First-principles data

Calculations on Y2Ni3ZnGa4 (No. 115) with DFT-r2SCAN yield a formation energy of -0.58 eV per atom.
With DFT-HSE06, we obtain for CaPtAuSb2 (No. 11) a calculated band gap including spin-orbit coupling of 0.00 eV.
With DFT-r2SCAN, we obtain for CaLaY4 (C2/m) a bulk modulus K of 33 GPa.
With DFT-r2SCAN, we obtain for YIr2B2 (No. 70) a 400–700 nm absorption cross section per volume of a sphere in water in the small-particle limit of 12 μm²/μm³ and a 700–1350 nm absorption cross section per volume of a sphere in water in the small-particle limit of 11 μm²/μm³.
Calculations on CsYGeS4 (No. 11) with DFT-HSE06 yield a calculated band gap of 3.17 eV.
With DFT-r2SCAN, we obtain for Hf3Zr3NbN8 (No. 166) a G of 168 GPa, an elastic modulus (E) of 411 GPa, a Poisson's coefficient ν of 0.22, a density ρ of 9.17 g/cm^3, a bulk modulus B of 246 GPa and a Ranganathan–Ostoja-Starzewski anisotropy index of 0.13.
With r2SCAN+rVV10, we obtain for Eu2TeBr2 (No. 166) a 300 K effective density of valence-band states N_V of 3.8e+20 cm⁻³, an E(VB) − E(VB−1) in the spin channel of the valence-band maximum of 0.00 eV and an energy separation between the spin-up and spin-down valence-band maxima of 2.25 eV.
With r2SCAN+rVV10, we obtain for C14H15NO3S (No. 4) a valence-band separation E_v1 − E_v2 of 0.06 eV.